Formula	Symmetry	Theory	DOS near EF (about ±0.4 eV) [states/eV per atom]
Ba₂Cu₄GeSb₃	P4̄m2	MGGAC	0.334